At the GGA-PBEsol level, ZnSnS₂ [#166] (remark: doubtful) shows a DOS within ~0.2 eV of EF of 0.093 states/eV per atom.

According to GGA-PBEsol, SrTaNO2 [Pmc21] has a relative energy E_rel (reference: I4/mcm structure) of -36.09 meV per atom.